We ran r²SCAN on a pair made of a vacancy on the Cd sublattice and H in an interstitial position in cubic cadmium telluride (charge -1) (remark: such values missed their lab check, which had only other elements) and found that its initial-state Te 3d BE shift vs. pristine bulk (one atom, 2.4 Å from defect center) is 0.38 eV, its initial-state chemical shift of the Te 3d binding energy with respect to the defect-free host, averaged over 3 atoms located 2.9 Å from the center of the defect is -0.71 eV, its initial-state chemical shift of the Cd 3d binding energy with respect to the defect-free host, averaged over 3 atoms located 4.2 Å from the center of the defect is -0.08 eV, its initial-state chemical shift of the Cd 3d binding energy with respect to the defect-free host, averaged over 5 atoms located 4.6 Å from the center of the defect is -0.37 eV and its initial-state chemical shift of the Cd 3d binding energy with respect to the defect-free host, averaged over 3 atoms located 5.1 Å from the center of the defect is -0.40 eV.